DFT results

Formula & Space group & Case & Method & Result \\
\hline
NiPd4In & Cmmm & at 1.5 GPa & PBEsol & volume 14.5 Å³/atom \\
AuCu$_2$InSn$_4$ & P-3m1, No. 164 & - & PBEsol & computed band gap 0.00 eV \\
rhombohedral perovskite potassium niobate & - & strained +0.75% in shear between [11-20] and [1-100] & optPBE-vdW & mean electron mass 0.84 m_e \\
Pd$_2$CuGa & P4/mmm, No. 123 & (001) plane strained biaxially by -0.8% & PET-OMat-S (machine-learned potential) & lowest optical phonon at the zone centre (negative if imaginary) 110.2 cm⁻¹ \\